{"formula": "CaRhZn", "sg": "Imma", "xc": "DFT-PBEsol", "ρ(300 K) [micro-ohm cm]": 24.5}